AlMgSr [P4/nmm]; PBEsol; ab-plane ρ × λ: 13.96 10⁻¹⁶ Ω m²; ρ0 × λ (∥ c): 55.24 10⁻¹⁶ Ω m²; Poisson's ratio (Hill): 0.263; isotropic aggregate VP: 4.658 km/s; aggregate shear-wave velocity VS: 2.644 km/s; Debye characteristic temperature from elastic data: 285.9 K
TaV [Cmmm], with the lattice vectors of VMo; HSE06; density of electronic states g(E) within roughly 0.2 eV on either side of the Fermi level: 1.226 states/eV per atom; mean magnitude of the group velocity on the Fermi surface: 5.208 10⁵ m/s
PtRh2Zn [Cmmm]; PET-MAD-S 1.6 (machine-learned potential); lowest optical phonon frequency at Γ (imaginary shown as negative): 49.21 cm^-1
Cl₂F₂V [P2/c], at 6 GPa; LDA; magnetization M: 0.20 μ_B/atom
Nb2MoCu [P4/mmm]; PBEsol; electron-phonon resistivity at 300 K: 23.0 μΩ cm
cinnabar-type HgTe; HSE06; lowest optical phonon frequency at Γ (imaginary shown as negative): 16.51 cm^-1
Al₄AsP₂Sb [R3m], at 4 GPa; PBEsol (remark: without LO-TO splitting); ω_max(Γ): 450 cm^-1
CoS [P4/nmm]; HSE06+D3(BJ) (remark: doubtful: it relaxed to a cell whose proportions differ from the given one's by over 8%); magnetization M: 0.37 μ_B/atom
Mn₂Pt₃ [I4/mmm]; PBEsol (remark: not the ground state); heat of formation: -0.22 eV/atom
HfZn₃ [Pm3̄m]; SOGGA; lowest optical phonon frequency at Γ (imaginary shown as negative): 117.2 cm^-1
I₆InNaSr₂ [R3]; GAM (remark: doubtful: it includes the strain energy of another functional's geometry); heat of formation: -1.37 eV/atom
CaLu₃ [P6̄m2]; r²SCAN; mean atomic volume: 31.7 Å³/atom
LaInOSe2 [Aem2]; HSE06; mean atomic volume: 23.1 Å³/atom
S₇Sn₃TeZr [P3m1]; r2SCAN+D3(BJ) (remark: without LO-TO splitting); ω_max(Γ): 354 cm^-1
Cr₄HfZr [F4̄3m]; PBEsol; density of electronic states g(E) within roughly 0.4 eV on either side of the Fermi level: 0.777 states/eV per atom
AgGaZr₆ [Pm3̄]; PBEsol (remark: without LO-TO splitting); ω_max(Γ): 246 cm^-1